DFT results

| Crystal | Case | Functional | Remark | Result |
|---|---|---|---|---|
| amorphous SiO₂ with 4.1×10¹⁴ OH/cm² | reaction O-H* + Ir(acac)3 → O-Ir(acac)2* + Hacac (Ir(acac)3 = tris(acetylacetonato)iridium) at a full inhibitor layer of (dimethylamino)trimethylsilane (bound by SiMe3(NMe2) + H* → SiC3H9* + C2H7N; 2.8 per nm²), less one molecule per cell,, supercell area of 1.45 nm² | rev-vdW-DF2//r2SCAN+rVV10 | not checked against measurements; from a constrained structure, not a true saddle; one patch of a glass that a learned potential made; the slab has a lower form; the top may be a constrained point on the way into the layer | ΔE_TS (vs. separated reactants) 1.46 eV |
| clean Ru(0001) surface | reaction Ru(EtCp)(dmpd) → C14H19Ru* + H* (by C-H scission; Ru(EtCp)(dmpd) = (2,4-dimethylpentadienyl)(ethylcyclopentadienyl)ruthenium) at a full inhibitor layer of acetylacetone (enol) (bound by Hacac → C5H7O2* + ½ H2; 2.5 per nm²), supercell area of 1.57 nm² | r2SCAN+rVV10 | not checked against measurements; the inhibitors move aside, over an unknown barrier | ΔE_TS (vs. separated reactants) 0.75 eV; energy barrier with respect to the adsorbed state 1.73 eV; shift of the transition-state energy by the inhibitor, inhibited less uninhibited surface, each at its best site 2.40 eV; energy of the adsorbed products relative to the separated reactants 0.33 eV |